Simulation summary

According to HSE06 on r2SCAN geometries, an O atom (bonded to 3 In and 1 Zn; 2.49 Å from the defect) at an O vacancy (charge +2; the missing O was bonded to 3 In and 1 Zn; nearest metals In at 2.2 Å, Zn at 2.3 Å, In at 2.4 Å, In at 2.6 Å and Ga at 3.1 Å) in InGaZnO4 in the amorphous state (remark: such values missed their lab check; a learned potential made the glass) has a quadrupole coupling C_Q of ¹⁷O of 2.97 MHz.